First-principles data

Q: What does rev-vdW-DF2 give for a 3-atom Ir cluster on bare Si(100), with buckled dimers (p(2×2)) (lowest form found, including any reaction with the surface) (remark: the same calculation in r2SCAN+rVV10 missed its lab check; an atom lies within the surface; it reacts with the surface, and a lower structure may well be missing)?
A: The energy per atom relative to the bulk metal is 0.08 eV and the cluster binding energy per atom with respect to atoms in vacuum (> 0 if bound) is 7.63 eV.

Q: What does DFT (PBEsol) give for Ir_4 adsorbed on O-for-N substituted TiN(111) (the next N layer fully replaced by O) (lowest total energy among the structures sampled, no cluster-surface reaction) (remark: the same calculation in r2SCAN+rVV10 missed its lab check; an idealized termination)?
A: The energy per atom relative to the bulk metal is 3.52 eV and the cluster binding energy per atom with respect to atoms in vacuum (> 0 if bound) is 4.85 eV.

Q: What does r2SCAN+rVV10 give for a 6-atom Rh cluster on bare monoclinic HfO2(-111) (lowest form found, unreacted with the surface) (remark: this method missed its lab check)?
A: The energy per atom relative to the bulk metal is 1.88 eV, the cluster binding energy per atom with respect to atoms in vacuum (> 0 if bound) is 3.90 eV, the E_frag (4 + 2 atoms, fragments adsorbed) is 1.83 eV and the E_frag (3 + 3 atoms, fragments adsorbed) is 2.28 eV.

Task: estimate the rev-vdW-DF2 result for Ti2 on S-deficient monolayer MoS2 (freestanding, one S vacancy per 16 top S sites) (lowest total energy among the structures sampled, no cluster-surface reaction) (remark: the same calculation in r2SCAN+rVV10 missed its lab check; rests on an intact structure that is metastable against reacting with the surface; the flat form isn't level).
Answer: energy per atom relative to the bulk metal 0.92 eV and cluster binding energy per atom with respect to atoms in vacuum (> 0 if bound) 4.47 eV